First-principles data

Q: What does B2GP-PLYP-D3(BJ)//ωB97X-D3(BJ) give for dissociative electron attachment to gas-phase SCl2 yielding SCl⁻ + Cl (remark: not checked against measurements)?
A: The 0 K thermochemical threshold energy is 0.05 eV.

Q: What does HISS give for Bi on In's site in bixbyite In2O3 [Ia-3] (on the In site with 6 O neighbours at a mean 2.19 Å, net spin 1 μB at charge +1 and 0 μB at charge 0) (remark: the host also self-traps holes; such values missed their lab check)?
A: The spectral width of the emission at T = 0 K (h⁺ capture, initial q = 0) is 0.51 eV.

Q: What does optB88-vdW//r2SCAN+rVV10 give for the reaction Si-H* + TiBr4 → Si-TiBr3* + HBr on Si(100)-(2×1) with two H per dimer, one on each dimer atom (lateral cell area: 1.18 nm²) (remark: not checked against measurements)?
A: The reaction energy from the separated reactants to the adsorbed products is 0.78 eV, the reaction energy from the separated reactants to the separated products is 1.03 eV and the energy required to desorb the gaseous product is 0.26 eV.

Q: What does scalar-relativistic LDA give for a single gas-phase pair of neutral Pd and Re atoms (most stable electronic state found, E = 0 for the dissociated atoms) (remark: not checked against measurements; lacks spin-orbit coupling, which matters here)?
A: The interatomic potential at 1.1 Å is 145.3 eV, the interatomic potential at 1.2 Å is 88.02 eV, the interatomic potential at 1.3 Å is 52.83 eV, the interatomic potential at 1.4 Å is 31.17 eV, the interatomic potential at 1.5 Å is 17.93 eV and the interatomic potential at 1.6 Å is 9.913 eV.

Task: estimate the harmonic transition-state theory on RPBE//rev-vdW-DF2 result for the reaction Al(C2H5)3F* → Al(C2H5)2F* + C2H5* on Al/Rh-terminated RhAl(110) (remark: a bond is so stretched that an adsorbate may be little more than its pieces).
Answer: log10 of the forward rate constant in s⁻¹ at 200 °C 12.9, log10 of the forward rate constant in s⁻¹ at 300 °C 13.0 and log10 of the forward rate constant in s⁻¹ at 400 °C 13.0

Q: What does r²SCAN give for Li on Hf's site in monoclinic HfO2 [P21/c] (net spin 2 μB at charge +1 and 1 μB at charge 0) (remark: the same atoms are lower as another defect; one charge would lose its carrier to a band; this method missed its lab check)?
A: The ε(0/1+) − Ev is -0.06 eV and the Ec − ε(0/1+) is 4.64 eV.

Q: What does HSE give for an O vacancy adjacent to H at an interstitial site in sinoite (disilicon dinitride oxide) (charge -2, spin 1/2, about C1 symmetry, nucleus: N with 3 Si at 1.68 to 1.89 Å, 1.89 Å from the atom with the most spin)?
A: The smallest-magnitude principal value of the ¹⁴N hyperfine tensor is 23.3 MHz, the principal component of A(¹⁴N) with the second-largest magnitude is 23.4 MHz, the largest-magnitude principal value of the ¹⁴N hyperfine tensor is 28.9 MHz and the core polarisation term of the ¹⁴N isotropic HFCC is -1.32 MHz.

Q: What does harmonic transition-state theory on rev-vdW-DF2 give for the reaction Mo(PhEt)2* → Mo(PhEt)* + PhEt* on Mo(321) (PhEt: ethylbenzene) (remark: this method missed its lab check on barriers; the barrier may be too low, as DFT didn't follow the whole path)?
A: The log10 of the forward rate constant in s⁻¹ at 200 °C is 9.3, the log10 of the forward rate constant in s⁻¹ at 300 °C is 10.0, the log10 of the forward rate constant in s⁻¹ at 400 °C is 10.4, the log10 kb (s⁻¹ per site, unit coverages) at 300 °C is 6.1 and the log₁₀ of the surface reaction probability per collision from the gas phase at 300 °C is 0.0.